According to HSE06 on r2SCAN geometries, a Ga atom (neighbours O at 1.82, 1.89 and 1.92 Å; nearest metal Ga at 3.02 Å; 1.72 Å from the defect) with the most spin in its sphere at an O vacancy (charge +1; the missing O was bonded to 3 Ga; nearest metals Ga at 1.7 Å, Ga at 2.0 Å, Ga at 2.3 Å, Ga at 3.1 Å and Ga at 3.2 Å) in amorphous Ga2O3 (remark: not checked against measurements; a learned potential made the glass; this method's Ga and In couplings were 30 to 70% too small in two measured radicals; the isotropic part lacks core polarization; this form is never the stable one in HSE06) has an isotropic hyperfine coupling a_iso of gallium-69 of 3199 MHz, a ⁶⁹Ga principal HFCC (smallest in magnitude) of 3120 MHz, a ⁶⁹Ga hyperfine principal value (intermediate in magnitude) of 3122 MHz and a ⁶⁹Ga hyperfine coupling Azz (largest-magnitude principal value) of 3356 MHz.
At the transition-state theory on optB88-vdW//r2SCAN+rVV10 level, the reaction O-H* + HfCp2Cl2 → O-Hf(C5H5)Cl2* + CpH (HfCp2Cl2 = dichlorobis(cyclopentadienyl)hafnium) on native oxide of tungsten, modeled as amorphous WO3 with 4.1 OH per nm² (A = 1.46 nm², P = 10 Pa) (remark: r2SCAN+rVV10 missed its lab check on sticking probabilities; a lower path may exist; one patch of a glass that a learned potential made; with estimated vibrations) shows a base-10 logarithm of the unimolecular rate constant from the adsorbed state in s⁻¹ at 250 °C of 0.4.
According to DD-r2SCAN, a Pt atom occupying a Si lattice site (Pt_Si) in 4H-SiC (hexagonal Si site, spin moment 1 μB in charge state +1 and 2 μB in charge state 0) (remark: the spin is unsure) has a generalized coordinate change ΔQ, charge states +1/0 of 0.79 amu^½ Å and a peak atomic displacement for the +1/0 charge-state pair of 0.08 Å.
At the r2SCAN meta-GGA level, an interstitial Cl atom (Cl_i) in Mo (Im-3m) (ground-state configuration, Cl adjacent to 4 Mo) shows a Bader charge on Cl of -0.97 e and a V_Bader(Cl) of 12.8 Å^3.
At the CCSD(T)//ωB97X-D3(BJ) level, the gas-phase dissociative electron attachment e⁻ + AlCl(NHtBu) → Al(NHtBu) + Cl⁻ (remark: not checked against measurements) shows a thermochemical threshold at 0 K of -0.22 eV.
According to r2SCAN+rVV10, the band of the Si-N stretch of NH2 bonded to Si (mixed with the motion of the slab's own bonds; 2 modes per cell) at the reacting site before the step N-MoF5* + NH3 → N-MoF4(NH2)* + HF (earlier: MoF6 binds at N-H and loses F as HF; one surface proton had also moved) on β-Si3N4(0001) with surface densities of 6.0 nm⁻² for NH2 and 6.0 nm⁻² for NH (in-plane cell area of 1.5 nm²) has an average length of the bonds undergoing the stretching vibration of 1.712 Å, a bond-projected interatomic force constant in Cartesian coordinates of 22.1 eV/Å² and a contribution of the assigned motion to the band of 57 %.
According to r2SCAN+rVV10, polar orthorhombic (Pca21) ZrO2 with La on 6.25% of the cation sites, Ge on 3.12% of the cation sites and compensating vacancies on 1.56% of the O sites (stress-free, one quasi-random Zr29La2GeO63 cell, uniform polarization reversal through the tetragonal structure) has a mean distance moved by the anions relative to the cations of 0.465 Å and an effective charge per anion over the polarisation reversal path of -1.99 e.
According to RPBE//rev-vdW-DF2, the conversion of CH* + O* to OH* + C* on the W(110) slab (remark: not checked against measurements) has a ΔE_rxn (species adsorbed separately) of 1.55 eV.